The (100) surface of CdZnIn₄Se₄S₄ [No. 81] was studied in r2SCAN+rVV10, where its surface formation energy equals 0.79 J m-2. The (100) surface of CuGa₃O₅ [No. 11] was studied in r2SCAN+U+rVV10, where its surface formation energy equals 0.84 J m-2. The (010) surface of Ir₄Si₃As₂Te₃ [No. 2] was studied in r2SCAN+rVV10 (remark: may be polar), where its surface formation energy equals 1.71 J m-2. The (112̄0) surface of BiGeBO₅ [No. 144] was studied in r2SCAN meta-GGA, where its surface formation energy equals 0.58 J m-2.